First-principles data

| crystal | symmetry | system | method | remark | EA [eV] |
|---|---|---|---|---|---|
| MgZn3SSe3 | Cm | (010) surface, 4.0 Å film | r2SCAN | - | 3.0 |
| Cl1 I1 Pb1(100) slab | P4/nmm | film 7.1 angstroms in thickness | HISS+SOC | - | 4.4 |
| Cs4 O4 Ru1(100) slab | I4/m | film 8.5 angstroms in thickness | r2SCAN | not the ground state | 0.9 |
| Hg2 In1 Rb1 Te4(010) slab | I222 | film 4.4 angstroms in thickness | r2SCAN | - | 3.1 |
| Hf1 Se2 Sn1 Te2(010) slab | C2/m | film 7.7 angstroms in thickness | HSE06 | doubtful: this k-mesh is coarse for a metal | 5.3 |
| Ca1 Li1 Sb1(001) slab | Pnma | film 8.2 angstroms in thickness | HSE12 | - | 1.7 |
| Bi1 Mg1 Rb1(100) slab | P4/nmm | film 7.4 angstroms in thickness | r2SCAN | - | 2.8 |
| BaHfP2 | R-3m | (11-20) surface, 5.8 Å film | mTASK | - | 2.5 |